Q: What does HSE06 ΔSCF on r2SCAN+rVV10 geometries give for a Si atom (in C2H6ClSi; bonded to 2 C and Cl, and to O of the surface) of reacted SiMe2Cl2 (split into C2H6ClSi (on Hf and O) and Cl (on Hf)) on clean m-HfO2(-111) (surface coverage 0.76 nm⁻²) (remark: not checked against measurements; other products may be lower)?
A: The core-level Si 2p3/2 binding-energy shift (relative to Si bonded to 2 C and 2 Cl in gaseous SiMe2Cl2) is -0.82 eV.